pristine Cu(111), reaction Ru(EtCp)(NC4H4) → Ru(EtCp)* + NC4H4* (Ru(EtCp)(NC4H4) = (ethylcyclopentadienyl)(pyrrolyl)ruthenium) at a full inhibitor layer of aniline (bound by aniline → C6H6N* + ½ H2; 5.4 per nm²), less one molecule per cell,, 1.48 nm² surface unit cell, gas-phase pressure of 10 Pa
functional: transition-state theory on optB88-vdW//r²SCAN+rVV10
remark: not checked against measurements; a higher saddle may lie on the way; a surface atom is drawn up, over an unknown barrier; from a constrained structure, not a true saddle; with estimated vibrations
log10 of the rate constant of the reaction from the adsorbed state in s⁻¹ (250 °C): -12.6

tungsten (110) surface with an ordered (2×1) oxygen adlayer in three-fold hollows at half-monolayer coverage, bis(ethylcyclopentadienyl)ruthenium adsorbed, 1.13 nm² surface unit cell, gas-phase pressure of 10 Pa
functional: transition-state theory on rev-vdW-DF2//r²SCAN+rVV10
remark: not checked against measurements
log10 of the equilibrium fractional coverage by the intact molecule, ignoring reactions (250 °C): -5.8

TiN(100) (clean surface), reaction Hf(MeCp)2Me2 → C14H19Hf* + H* (by C-H scission, on the surface's metal atoms; Hf(MeCp)2Me2 = dimethylbis(methylcyclopentadienyl)hafnium), 1.78 nm² surface unit cell, gas-phase pressure of 10 Pa
functional: transition-state theory on optB88-vdW//r²SCAN+rVV10
remark: r2SCAN+rVV10 missed its lab check on sticking probabilities; other bonds change too
log10 of the reverse rate constant in s⁻¹ (250 °C): 2.8

amorphous WO₃ with 4.1 OH/nm² (model of the native oxide on W), reaction Mo(PhEt)2 → Mo(PhEt)* + PhEt (Mo(PhEt)2 = bis(ethylbenzene)molybdenum), surface cell area 1.46 nm²
functional: rev-vdW-DF2//r²SCAN+rVV10
remark: r2SCAN+rVV10 missed its lab check on barriers; a lower path may exist; an electron probably moves on adsorption; from a constrained structure, not a true saddle; its electronic state is in doubt; one patch of a glass that a learned potential made; the adsorbed molecule is an ion
activation barrier (from the adsorbed state): 1.02 eV

β-Si₃N₄(0001) surface terminated with 6.0 Si-H and 6.0 NH groups per nm², reaction Ru(dmbd)(CO)3 → Ru(dmbd)(CO)2* + CO (Ru(dmbd)(CO)3 = tricarbonyl(2,3-dimethylbutadiene)ruthenium), surface cell area 1.50 nm²
functional: ωB97M-V//r²SCAN+rVV10
remark: r2SCAN+rVV10 missed its lab check on barriers
activation barrier (from the adsorbed state): 2.33 eV
transition-state energy (relative to the separated reactants): 1.62 eV

monoclinic HfO₂(-111) hydroxylated to 2.3 OH/nm² at terminal sites and 2.3 OH/nm² at bridging sites, reaction Ru(tmm)(CO)3 → RuC7H6O3* (in which the surface's O-H bond parts; Ru(tmm)(CO)3 = tricarbonyl(trimethylenemethane)ruthenium) at a full inhibitor layer of (dimethylamino)trimethylsilane (bound by SiMe3(NMe2) + H* → SiC3H9* + C2H7N; 3.1 per nm²), less one molecule per cell,, surface cell area 1.31 nm²
functional: r²SCAN+rVV10
remark: the reference layer relaxed to a lower form
Bader charge of the reacting O atom at the transition state: -1.21 e
Bader charge of the reacting H atom at the transition state: 0.61 e
Bader charge of the reacting C atom at the transition state: 1.06 e

pristine Ru(0001), reaction Ta(NMe2)5 → Ta(NMe2)4* + NMe2* (Ta(NMe2)5 = pentakis(dimethylamido)tantalum) at a full inhibitor layer of bis(dimethylamino)dimethylsilane (bound by SiMe2(NMe2)2 → SiC6H17N2* + ½ H2; 1.9 per nm²), less one molecule per cell,, 1.57 nm² surface unit cell, gas-phase pressure of 10 Pa
functional: transition-state theory on r²SCAN+rVV10
remark: not checked against measurements; from a constrained structure, not a true saddle; the inhibitors move aside, over an unknown barrier; the top may be a constrained point on the way into the layer; with estimated vibrations
log10 of the net rate per site in s⁻¹, ignoring competing reactions (150 °C): -9.3
log10 of the net rate per site in s⁻¹, ignoring competing reactions (250 °C): -8.8
log10 of the net rate per site in s⁻¹, ignoring competing reactions (350 °C): -8.6

bare cubic TaN(100), distorted, reaction [C4H9O3P]H* + HfCl4 → [C4H9O3P]HfCl3* + HCl at a full inhibitor layer of butylphosphonic acid (bound by BuPO3H2 → PC4H10O3* + ½ H2; 5.2 per nm²), less one molecule per cell,, 1.54 nm² cell, gas at 10 Pa
functional: transition-state theory on r²SCAN+rVV10
remark: not checked against measurements; from a constrained structure, not a true saddle; its electronic state is in doubt; the ideal slab's distortion is peculiar to this cell; the reference layer relaxed to a lower form; with estimated vibrations
log10 of the net rate per site in s⁻¹, ignoring competing reactions (150 °C): -18.4
log10 of the net rate per site in s⁻¹, ignoring competing reactions (250 °C): -15.1
log10 of the net rate per site in s⁻¹, ignoring competing reactions (350 °C): -12.8

amorphous SiO₂ with 4.1 OH per 100 Å² of surface, reaction [C6H5O]* + HfCl4 → Cl* + [C6H5O]HfCl3 at a full inhibitor layer of phenol (bound by phenol + OH* → C6H5O* + H2O; 4.1 per nm²), surface cell area 1.45 nm²
functional: HSE06-D3(BJ)//r²SCAN+rVV10
remark: not checked against measurements; one patch of a glass that a learned potential made; the slab has a lower form
transition-state energy (relative to the separated reactants): 1.84 eV
activation barrier (from the adsorbed state): 2.53 eV
reaction energy (from the separated reactants to the adsorbed products): -0.01 eV
reaction energy (from the separated reactants to the separated products): 0.72 eV

monoclinic ZrO₂(-111), hydroxylated (4.5 bridging OH per nm²), reaction O-H* + Ru(C6H6)(chd) → O-Ru(chd)(C6H6·H)* (Ru(C6H6)(chd) = (benzene)(1,3-cyclohexadiene)ruthenium), surface cell area 1.33 nm²
functional: r²SCAN+rVV10
remark: not checked against measurements
reaction energy (from the separated reactants to the adsorbed products, with the surface annealed): 0.18 eV

pristine Mo(110), reaction C5H13O2Si* + H2 → C5H14O2Si + H* at a full inhibitor layer of trimethoxy(propyl)silane (bound by Si(nPr)(OMe)3 → SiC5H13O2* + CH2O* + ½ H2; 2.0 per nm²), 1.54 nm² surface unit cell, gas-phase pressure of 10 Pa
functional: transition-state theory on rev-vdW-DF2//r²SCAN+rVV10
remark: r2SCAN+rVV10 missed its lab check on layers' densities and losses; a lower path may exist; an unconfirmed saddle; the loss may only thin the layer; the saddle may be that of another motion; with estimated vibrations
log10 of the net rate per site in s⁻¹, ignoring competing reactions (150 °C): -8.9
log10 of the net rate per site in s⁻¹, ignoring competing reactions (250 °C): -6.4
log10 of the net rate per site in s⁻¹, ignoring competing reactions (350 °C): -4.8
log10 of the net rate per site in s⁻¹, ignoring competing reactions (450 °C): -3.5

amorphous Al₂O₃ with 7.2 OH per 100 Å² of surface, trimethylindium adsorbed on a full inhibitor layer of aniline (bound by aniline + OH* → C6H6N* + H2O; 4.5 per nm²), surface cell area 1.11 nm²
functional: optB88-vdW//r²SCAN+rVV10
remark: not checked against measurements; one patch of a glass that a learned potential made; the slab has a lower form
molecular adsorption energy (negative if bound): -0.56 eV